DFT results

## MgLa3Al2 (P4/mmm), (110) surface, 7.9 Å film
r²SCAN results
surface energy γ: 0.90 J/m²

## CaPd4Sn2(101) surface (I4/mcm), 14.5 Å film
optPBE-vdW results
remark: doubtful: it includes the strain energy of another functional's geometry
surface energy γ: 1.11 J/m²

## Au3Ag2Sn2(100) surface (C2/m), 9.9 Å film
HSE06 results
remark: doubtful: it includes the strain energy of another functional's geometry
surface energy γ: 0.56 J/m²

## ordered Sn0.4Ge0.6Te(010) surface (Cm), 4.3 Å film
r²SCAN results
remark: doubtful: it includes the strain energy of another functional's geometry
surface energy γ: 0.18 J/m²

## ordered YTe0.5S0.5(11-20) surface (R3m), 4.0 Å film
r2SCAN+rVV10 results
surface energy γ: 1.01 J/m²

## discandium carbide (Sc2C) (R-3m), (11-20) surface plane, 13.2 Å film
r²SCAN results
surface energy γ: 1.88 J/m²

## WRuGe2(110) surface (Fm-3m), 6.5 Å film
PET-MAD-S 1.6 (machine-learned potential) results
surface energy γ: 1.31 J/m²

## Y2ZrN3 (P-3m1), (10-10) surface, 8.7 Å film
r²SCAN results
surface energy γ: 2.37 J/m²

## Ti5NbAl6(001) surface (Immm), 17.8 Å film
r²SCAN results
surface energy γ: 1.76 J/m²

## HfV2B6(10-10) surface (P6/mmm), 13.7 Å film
r²SCAN results
surface energy γ: 3.43 J/m²

## Sc3Se2S2(001) surface (C2/m), 12.8 Å film
PET-OMAD-S (machine-learned potential) results
surface energy γ: 0.49 J/m²

## IrBiSb (P21/c), (100) surface, 18.3 Å film
PBEsol results
surface energy γ: 0.95 J/m²

## CaYO2Cl (C2/m), (010) surface, 3.9 Å film
HSE06 results
surface energy γ: 0.71 J/m²

## InSiO3(11-20) surface (P-31m), 7.1 Å film
HISS results
remark: doubtful: it includes the strain energy of another functional's geometry
surface energy γ: 1.07 J/m²

## Heusler Ni2CuSb(110) surface, 6.3 Å film
SevenNet-l3i5 (machine-learned potential) results
surface energy γ: 0.82 J/m²

## Sc2SbSe (R-3m), (11-20) surface, 9.9 Å film
PBEsol results
surface energy γ: 1.01 J/m²

## ScV2(110) surface (I4/mmm), 6.7 Å film
LDA results
remark: doubtful: it includes the strain energy of another functional's geometry
surface energy γ: 2.22 J/m²

## TiVRhGa(110) surface (F-43m), 4.3 Å film
PBEsol results
surface energy γ: 2.16 J/m²

## La2PtSi2(010) surface (C2/m), 8.6 Å film
r²SCAN results
remark: doubtful: it includes the strain energy of another functional's geometry
surface energy γ: 1.34 J/m²

## Sc3Te4 (C2/m), (001) surface, 18.8 Å film
r²SCAN results
surface energy γ: 0.97 J/m²

## HfNi7As2(100) surface (I4/mmm), 5.6 Å film
r2SCAN+SOC results
remark: doubtful: it includes the strain energy of another functional's geometry
surface energy γ: 1.81 J/m²

## VCo2NiSi5(11-20) surface (P3m1), 5.6 Å film
PBEsol results
remark: doubtful: the cells may differ in a second way, such as a distortion that only some of them made, so their differences needn't come from the stated change
surface energy γ: 2.16 J/m²

## Ti3FeRh2(110) surface (P4/mmm), 8.2 Å film
rMS-RPBEl results
remark: doubtful: it includes the strain energy of another functional's geometry
surface energy γ: 2.18 J/m²

## Fe3Co(100) surface (P4/nmm), 8.4 Å film
r²SCAN results
surface energy γ: 2.78 J/m²